Calculated properties

Crystal & Space group & Case & Functional & Remark & Result \\
\hline
WMoC2 & Imm2 & (100) surface, 4.3 Å film & PBEsol & - & density of states within about 0.2 eV of the Fermi level 0.741 states/eV per atom \\
GaZnBa & Pnma & (010)-oriented surface, 7.3-Å-thick slab & PBEsol & - & work function 2.88 eV \\
La2CoNiN & P4/mmm & neutral H interstitial, 30-atom cell & PBEsol & doubtful: the cells may differ in a second way, such as a distortion that only some of them made, so their differences needn't come from the stated change & density of states within about 0.4 eV of the Fermi level 0.657 states/eV per atom \\
Ti3Ni4 & R-3 & Lu substituting for Ti, 1 in 12 & r2SCAN+rVV10 & doubtful: it includes the strain energy of another functional's geometry & substitution energy 0.29 eV \\